C10H6Se2 (space group P-1) | rVV10 | enthalpy of formation: 0.05 eV/atom